Calculated properties

r2SCAN+rVV10 predicts that C7H15B10N [P-1] has a volume of 8.8 Å³ per atom.

r2SCAN gives Ni4La2GeSi3 [P-4m2, no. 115] a volume of 16.3 Å³ per atom.

r2SCAN gives TaKN2 [I-42d, no. 122] a volume of 18.4 Å³ per atom.

r2SCAN gives Ga2Ru3Hf2 [C2/m, no. 12] a volume of 16.1 Å³ per atom.

r2SCAN predicts that Sn3In3Y2 [Pmmm, no. 47] has a volume of 25.3 Å³ per atom.

r2SCAN gives Pd2Au2Zn [C2/m] a volume of 15.7 Å³ per atom.

r2SCAN predicts that Sn4Rh3NiCa2 [P-4m2, no. 115] has a volume of 21.1 Å³ per atom.

r2SCAN gives Al3Y6O [Cmc21, no. 36] a volume of 25.6 Å³ per atom.